Q: What does GGA-PBEsol give for α-PbO2-type TiO2 with 1 Zr for Ti in 8 formula units (stress-free) (remark: the same calculation in r2SCAN+rVV10 missed its lab check; these methods wrongly put other TiO2 phases below rutile; the α-PbO2-type cell's phonons weren't tested)?
A: The total-energy difference (this phase minus rutile) is -39.1 meV per formula unit.

Q: What does r²SCAN+rVV10 give for α-PbO2-type TiO2 with 2 Sr for Ti and 2 O vacancies in 8 formula units (most stable configuration found, fully relaxed cell) (remark: this method missed its lab check; the rutile cell is probably only metastable; the rutile cell is partly reconstructed; functionals give different forms of the rutile cell; the α-PbO2-type cell is probably only metastable; the α-PbO2-type cell is partly reconstructed; these methods wrongly put other TiO2 phases below rutile; the α-PbO2-type cell's phonons weren't tested)?
A: The total-energy difference (this phase minus rutile) is 55.5 meV per formula unit.

Task: estimate the HSE06 on r²SCAN+rVV10 geometries result for baddeleyite-type TiO2 with 2 Hf for Ti in 8 formula units (one quasi-random cell, stress-free) (remark: not checked against measurements; these methods wrongly put other TiO2 phases below rutile; the baddeleyite-type cell's phonons weren't tested).
Answer: total-energy difference (this phase minus rutile) 85.5 meV per formula unit

Q: What does HSE06 on r²SCAN+rVV10 geometries give for α-PbO2-type TiO2 with 2 In for Ti and 2 Sb for Ti in 8 formula units (lowest arrangement found, stress-free) (remark: the same calculation in r2SCAN+rVV10 missed its lab check; these methods wrongly put other TiO2 phases below rutile; the α-PbO2-type cell's phonons weren't tested)?
A: The total-energy difference (this phase minus rutile) is -45.2 meV per formula unit.